Computed values

## ordered Ga0.5Al0.5Sb (Pca21, No. 29)
DFT (PBEsol) results
bulk elastic modulus: 52 GPa

## FeNiPt5 (Imm2)
SevenNet-0 (machine-learned potential) results
bulk elastic modulus: 219 GPa

## Al4ZrTi2O12 (R-3, No. 148)
rigid-ion Morse (force field) results
bulk elastic modulus: 254 GPa

## NaAgZnSnS4 (I-4, No. 82)
MACE-MPA-0+D3(BJ) (machine-learned potential) results
bulk elastic modulus: 50 GPa

## Ir4Bi4TeS3 (R3, No. 146)
PET-OMAD-S (machine-learned potential) results
bulk elastic modulus: 130 GPa

## Ga6Al2PNAs6 (Amm2, No. 38)
GFN1-xTB (tight binding) results
bulk elastic modulus: 62 GPa

## In2GaAl2As5 (Imm2, No. 44)
PET-OMAD-S (machine-learned potential) results
bulk elastic modulus: 61 GPa

## MgPtPd4 (Cmmm, No. 65)
EAM (force field) results
bulk elastic modulus: 153 GPa

## BaIrRhP2 (I-4m2)
DFT (PBEsol) results
bulk elastic modulus: 105 GPa

## Y2Ag2Te3S (Cm, No. 8)
PET-OMat-S (machine-learned potential) results
bulk elastic modulus: 44 GPa

## RbCdInI5Br (P1, No. 1)
DFT (PBEsol) results
bulk elastic modulus: 11 GPa

## NaLi2Sc6Nb3N12 (Fmm2, No. 42)
MACE-MPA-0 (machine-learned potential) results
bulk elastic modulus: 165 GPa

## ordered In0.8Ga0.2N (Imm2, No. 44)
DFT (PBEsol) results
bulk elastic modulus: 143 GPa

## PtAu (Pmmn)
DFT (r2SCAN) results
bulk elastic modulus: 203 GPa

## Sc4SiSe3 (I4/mmm)
DFT (PBEsol) results
bulk elastic modulus: 88 GPa

## AlIn2GaP3Sb (Pm, No. 6)
SevenNet-0 (machine-learned potential) results
bulk elastic modulus: 55 GPa